formula & space group & system & functional & result \\
\hline
PbFCl & - & two-dimensional structure & HSE06 & ionization potential 8.05 eV \\
Sc2AsS & #166 & - & r2SCAN & volume 19.1 Å³/atom \\